Simulation summary

crystal; case; functional; remark; quadrupole coupling C_Q of ¹⁷O [MHz]
amorphous InGaZnO4 (cooled at 3 K/ps); O atom (bonded to 2 Ga and 1 Zn at 1.84 to 1.94 Å), defect-free, quenched sample 2; LAK on r²SCAN geometries; "such values missed their lab check; a learned potential made the glass; the sign means little, as η is near 1"; -4.41